When the band of the in-plane vibration of H bonded to three Ir (the higher in wavenumber of 2 such; one mode per cell) at the reacting site before the step OMe* + H* → MeOH (earlier: MeOH dissociates at a bond to H) on bare Ir(111) surface (cell area 1.0 nm²) is calculated with rev-vdW-DF2 (remark: such values missed their lab check in r2SCAN+rVV10), the ω_harm is 652 cm⁻¹.